Calculated properties

With DFT-PBEsol, we obtain for ordered BaLaSi0.5Ge1.5 (Cm) a density of states within about 0.4 eV of the Fermi level of 0.674 states/eV per atom and an energy of mixing from BaLaSi2 and BaLaGe2 in the Cmcm structure of 3.653 meV/atom. Calculations on neutral antisite Au on the Nb sublattice in Nb2Pt9Au (P4/mmm) (24-atom cell, from the pure elements) with DFT-r2SCAN yield a formation energy of 3.4 eV. With PET-OMAD-S (machine-learned potential), we obtain for CaRuBN (P4/nmm) (remark: without LO-TO splitting) a highest zone-center phonon of 1301 cm⁻¹. Calculations on Mg2Pt4AlGa3 (Fmm2) with PET-MAD-S 1.6 (machine-learned potential) yield a formation energy of -0.8 eV per atom. Calculations on V11Pt(001) (Immm) (18.7 Å film) with DFT-r2SCAN yield a mean distance to the nearest neighbour of 2.504 Å, a distance between the film's outermost nuclei of 16.64 Å and a shortest distance between two atoms of 2.421 Å. With DFT-r2SCAN, we obtain for the (111) surface of WAl (Fd-3m) (10.8 Å film) a surface energy of 2.3 J/m². With DFT (LDA), we obtain for IrRh(110) (Pmmn) (4.4 Å film) a work function of 5.5 eV. Calculations on a Ga dopant on a Sb site in Zr6PtSb2 (P31m) (1 in 12) with PET-OMat-S (machine-learned potential) yield a substitution energy of 0.6 eV. Calculations on CsInBr3(010) (P-1) (7.5 Å film) with DFT-HSE06 yield an ionization energy of 6.3 eV. With DFT-PBEsol, we obtain for the (100) surface of LuAu3 (Pmmn) (4.9 Å film) a density of states within about 0.2 eV of the Fermi level of 0.307 states/eV per atom. With DFT-PBEsol, we obtain for La3ScAs4Te4 (Pm) a volume of 26 Å³ per atom. Calculations on HfAuIn(11-20) (P-6m2) (11.7 Å film) with DFT-HSE06 yield a work function of 4.4 eV. With DFT-PBEsol, we obtain for NbV3O10 (Pm) (remark: doubtful: it relaxed to a cell whose proportions differ from the given one's by over 8%) a shear modulus (Hill average) of 42.96 GPa, a Young's modulus (Hill average) of 112.7 GPa and a Poisson's ratio (Hill average) of 0.312. Calculations on a Mo dopant on a Nb site in Ta5NbC6 (P-3m1) (1 in 4) with DFT-PBEsol yield a density of states within about 0.4 eV of the Fermi level of 0.307 states/eV per atom. With WC, we obtain for a Cs dopant on a K site in scheelite-type KRuO4 (1 in 4) (remark: doubtful: it includes the strain energy of another functional's geometry) a substitution energy of 0.0 eV. Calculations on a neutral Ba vacancy in Ba2TiTaO6 (Fm-3m) (40-atom cell) with rev-vdW-DF2 yield a density of states within about 0.4 eV of the Fermi level of 0.192 states/eV per atom. With DFT-r2SCAN, we obtain for Zr5Ga3(101) (I4/mcm) (9.5 Å film) a work function of 3.7 eV. Calculations on La2YMn4Sn4 (Immm) with DFT-r2SCAN (remark: not the ground state) yield a volume of 24 Å³ per atom. Calculations on a S dopant on an O site in eta-carbide-type Ti3Cu3O (1 in 4) with DFT (LDA) (remark: doubtful: it includes the strain energy of another functional's geometry) yield a substitution energy of 3.8 eV. With DFT-HSE06, we obtain for an O dopant on a Cl site (site 1 of 2) in KNa2YCl6 (R3) (1 in 18) a lattice constant a of 7.197 Å, a lattice constant c of 19.28 Å, a mean distance from the doped site to its 4 nearest neighbours of 2.777 Å and a change in volume per atom of -1.296 %. Calculations on ordered Ge0.5Si0.5O2(010) (Pc) (14.2 Å film) with DFT-PBEsol yield a calculated smallest direct gap of 2.933 eV. Calculations on ScTaCo2Bi2 (Pmn21) with MACE-MPA-0 (machine-learned potential) yield a volume of 19 Å³ per atom. Calculations on a neutral Zn vacancy in BaCaZn2Ga2 (P-3m1) (24-atom cell) with DFT-HSE06 yield a density of states within about 0.4 eV of the Fermi level of 0.429 states/eV per atom. Calculations on Ba2PtSi (Amm2) with optB86b-vdW (remark: doubtful: it includes the strain energy of another functional's geometry) yield a formation energy of -0.7 eV per atom. With DFT-PBEsol, we obtain for Ti2NbCo2Al3 (Pmm2) a density of states within about 0.4 eV of the Fermi level of 0.926 states/eV per atom, a spin polarisation near the Fermi level of 5.97 % and a largest spin moment on one atom of 0.546 μB. Calculations on NiCu4Al5 (P4/mmm) with DFT-r2SCAN yield a lattice constant a of 2.950 Å, a lattice constant c of 14.53 Å, a density of 5.878 g/cm³, a mean distance to the nearest neighbour of 2.529 Å and a shortest distance between two atoms of 2.489 Å. Calculations on UPd2S4 (C2/c) with DFT-PBEsol yield a lattice constant a of 9.366 Å, a lattice constant b of 11.74 Å and a lattice constant c of 6.619 Å. With vdW-DF2, we obtain for neutral antisite Ga on the Sn sublattice in Fe3GaSn2 (P6/mmm) (36-atom cell, from the pure elements) (remark: doubtful: it includes the strain energy of another functional's geometry) a formation energy of -0.8 eV. Calculations on a neutral H interstitial in Hf5ZrC3N3 (P3m1) (36-atom cell, from the pure elements) with TM (remark: doubtful: it includes the strain energy of another functional's geometry) yield a formation energy of 1.1 eV. With DFT-HSE06, we obtain for LiBaBi (P4/nmm) a calculated band gap of 0.6 eV. Calculations on neutral antisite Cu on the Al sublattice (8-fold site) in ScTiCu4Al2 (P4/mmm) (32-atom cell, from the pure elements) with r2SCAN+rVV10 yield a formation energy of 1.0 eV. With DFT-PBEsol, we obtain for a Hf dopant on a Zr site in YZrZn (Cmcm) (1 in 12) a substitution energy of 0.1 eV.